[ωB97X-D3(BJ)] product complex of Zr(N(CH3)2)4 + CH3OH → Zr(N(CH3)2)3(CH3O) + HN(CH3)2 (gas-phase protolysis), total electron spin 0: r(Zr–N) of the scissile bond = 2.51 Å, MBO(Zr–N) for the bond broken during the reaction = 0.26, r(H–O) of the scissile bond = 2.82 Å, MBO(H–O) for the bond broken during the reaction = 0.00, Zr-O internuclear distance for the bond formed in going from reactants to products = 1.99 Å, Mayer bond order of the new Zr–O bond made by the reaction = 0.87